First-principles data

interstitial O at the (011) TB in C54-type TiSi2 (1.13 nm² of boundary area per solute atom, cell axes in order of increasing length a, b, c) was studied in RPBE (remark: not checked against measurements), where its E_seg,min (bulk interstitial reference in TiSi2, negative = bound) equals -0.72 eV.